Q: What does DFT-LDA give for S2 W1 [P-6m2] (at 3 GPa)?
A: The mean electron effective mass is 0.54 electron masses.

Task: estimate the HISS result for C10H10I4N2Pt [C2/m].
Answer: mean electron effective mass 3.02 electron masses

Q: What does mTASK give for C6H4ClNO [P21] (at 1 GPa) (remark: doubtful)?
A: The mean electron effective mass is 5.27 electron masses.

Task: estimate the GLLB-SC result for LiAlO2 [P63/mmc].
Answer: mean electron effective mass 0.56 electron masses

Q: What does DFT (PBEsol) give for NbVO5 [P4/nmm] (+2% uniaxial strain along [001], other dimensions held) (remark: doubtful)?
A: The mean electron effective mass is 0.92 electron masses.

Task: estimate the HSE06 hybrid DFT result for rhombohedral BiAlO3 ((10-10) in-plane biaxial strain of -1%).
Answer: mean electron effective mass 0.35 electron masses

Q: What does DFT-LDA give for CaN6 [Fddd] (-3.6% biaxial strain in the (100) plane, other dimensions held)?
A: The mean electron effective mass is 0.80 electron masses.

Task: estimate the GFN1-xTB (tight binding) result for AlB4N5 [I-4m2] (remark: doubtful).
Answer: mean electron effective mass 2.21 electron masses

Q: What does r2SCAN meta-GGA give for Al1 Ga1 O3 [C2/c] (+1.6% biaxial (001) strain at constant perpendicular cell length)?
A: The mean electron effective mass is 0.34 electron masses.

Task: estimate the HISS result for C24H56BiI9N4 [P-1] (uniaxial strain ε = -1.5% along [010]).
Answer: mean electron effective mass 4.87 electron masses

Task: estimate the r2SCAN meta-GGA result for O4 Sn1 Sr2 [P42/ncm] ((001) in-plane biaxial strain of +2.4%).
Answer: mean electron effective mass 0.41 electron masses

Q: What does r2SCAN meta-GGA give for Sr2CaGa2P4 [P1] (+0.5% uniaxial strain along [100])?
A: The mean electron effective mass is 0.43 electron masses.

Q: What does DFT (PBEsol) give for NaSrSbCl6 [P312]?
A: The mean electron effective mass is 1.13 electron masses.

Q: What does r2SCAN meta-GGA give for Cd3 Pb2 S6 Sn1 [P3m1]?
A: The mean electron effective mass is 0.22 electron masses.

Q: What does SCAN give for K1 La1 O6 Zr2 [Amm2]?
A: The mean electron effective mass is 0.72 electron masses.

Q: What does HLE17 give for GaAl4PAs4 [Imm2]?
A: The mean electron effective mass is 0.15 electron masses.

Task: estimate the vdW-DF3-opt2 result for Bi3O4I [P4/mmm].
Answer: mean electron effective mass 0.21 electron masses

Q: What does TASK give for fluorite CaF2 (uniaxial strain ε = +0.5% along [111])?
A: The mean electron effective mass is 2.23 electron masses.

Q: What does r2SCAN meta-GGA give for ordered Ba0.75Ca0.25S [P4/mmm]?
A: The mean electron effective mass is 0.46 electron masses.

Q: What does HSE06 hybrid DFT give for Bi2 Cd1 Rb2 Sr1 [P-4m2]?
A: The mean electron effective mass is 0.08 electron masses.

Q: What does DFT-LDA give for C8H8N18O8 [P-1] ((001) in-plane biaxial strain of +1%)?
A: The mean electron effective mass is 9.01 electron masses.

Task: estimate the SCAN result for Se2 Te4 W3 [P3m1] ([1-100] axis strained by +1.6%, remaining dimensions unchanged) (remark: doubtful: the gap is so narrow that the bands may be inverted).
Answer: mean electron effective mass 0.40 electron masses

Task: estimate the TM result for F6 Sb1 Tl1 [R-3].
Answer: mean electron effective mass 0.94 electron masses

Task: estimate the r2SCAN+rVV10 result for CoI3 [C2/m] (remark: doubtful).
Answer: mean electron effective mass 1.24 electron masses